Computed values

L11 PtCu, neutral Pt monovacancy, Pt-rich limit, 32-atom supercell
functional: WC
remark: doubtful: it includes the strain energy of another functional's geometry
E_f: 2.43 eV

zincblende GaN (No. 216), neutral N monovacancy, N-rich limit, 32-atom supercell
functional: r²SCAN+D4
remark: doubtful: it includes the strain energy of another functional's geometry
E_f: 4.57 eV

CrAsBr (No. 160), neutral C interstitial defect, 24-atom supercell, elemental reference states
functional: WC
remark: doubtful: it includes the strain energy of another functional's geometry
E_f: 1.90 eV

Sn₂Pt₂S₇Se (No. 156), neutral native Sn interstitial, 36-atom supercell, elemental reference states
functional: PBEsol
remark: doubtful: it includes the strain energy of another functional's geometry
E_f: 1.10 eV

CoPtSi₂ (No. 31), neutral H interstitial defect, 32-atom supercell, elemental reference states
functional: PET-OMat-S (machine-learned potential)
E_f: 0.58 eV

LaZnSbO (P4/nmm), neutral Zn vacancy, 32-atom cell, from the pure elements
functional: LDA
remark: doubtful: it includes the strain energy of another functional's geometry
E_f: 0.44 eV

Hf2AuAl3 (R-3m), neutral Hf-on-Al antisite, 24-atom cell, from the pure elements
functional: PET-OMAD-S (machine-learned potential)
E_f: 1.28 eV

InGa₃N₄ (No. 38), neutral N monovacancy (next to 3 Ga and 1 In), -0.5% biaxial strain in the (010) plane (cubic {110}), 32-atom supercell, referenced to the pure elements
functional: PBE+D3
remark: doubtful: it includes the strain energy of another functional's geometry
E_f: 2.80 eV

Sc2CO (R-3m), neutral C vacancy, 28-atom cell, from the pure elements
functional: SevenNet-0 (machine-learned potential)
E_f: 1.75 eV

LiRhAl₂ (No. 225), neutral Al monovacancy, 32-atom supercell, elemental reference states
functional: LAK
remark: doubtful: it includes the strain energy of another functional's geometry
E_f: 1.97 eV

wurtzite SiC, neutral C monovacancy, C-rich limit, 36-atom supercell
functional: PBEsol
remark: doubtful: it includes the strain energy of another functional's geometry
E_f: 4.58 eV

HfZrC2 (R-3m), neutral Zr-on-Hf antisite, under +1% of biaxial strain in the (0001) plane ({111} on the underlying cubic axes), 32-atom cell, from the pure elements
functional: PBEsol
remark: doubtful: it includes the strain energy of another functional's geometry
E_f: 0.14 eV